Calculated properties

- LaSH (P-6m2): PBEsol calculated direct band gap 2.271 eV
- carbon diselenide (Cmce, no. 64), under an applied pressure of 4 GPa: HSE06+D3(BJ) calculated direct band gap 1.797 eV, hole effective mass mh* harmonically averaged over directions 0.382 m₀, arithmetic mean of the Voigt and Reuss shear moduli 10.93 GPa, E_VRH 28.76 GPa, polycrystalline Poisson's ratio ν (Hill average) 0.316
- Cd2Al2SiGeO8F2 (C2): MS1 calculated direct band gap 3.063 eV
- MgPd₄O₈ (R3̄m, no. 166), under +1.2% shear between [112̄0] and [11̄00]: HSE06 (remark: doubtful) calculated direct band gap 1.338 eV